First-principles data

polar o-phase of ZrO<sub>2</sub> (Pca2₁), coherent (nucleation-free) switching via the tetragonal phase, (111) film, 0% biaxial strain by GGA-PBEsol (remark: the same calculation in r2SCAN+rVV10 missed its lab check; real films switch at far lower fields) -> intrinsic coercive field from max. dE/dP along the path, forward switching 10.8 MV/cm, ideal coercive field from the steepest point of the switching energy profile, backward 10.8 MV/cm
polar o-phase of HfO<sub>2</sub> (Pca2₁), (001) orientation, -3% biaxial strain, uniform P reversal, polar ↔ spacer layer exchange by r²SCAN+rVV10 (remark: this method missed its lab check; real films switch at far lower fields) -> intrinsic coercive field from max. dE/dP along the path, forward switching 22.3 MV/cm, ideal coercive field from the steepest point of the switching energy profile, backward 22.4 MV/cm